compound, symmetry, method, a-axis lattice constant [Å], cell length c [Å], mass per unit volume [g/cm³], average nearest-neighbor distance [Å], shortest P–neighbor distance in the first coordination shell [Å], longest center-to-vertex distance in the P coordination polyhedron [Å]
Fe2PCl, "P4mm, No. 99", rev-vdW-DF2, 3.439, 5.664, 4.416, 2.313, 2.283, 2.283